Calculated properties

GaAl2P2As (P3m1), (11-20) surface, 7.8 Å film | DFT (PBEsol) | surface energy: 0.86 J/m2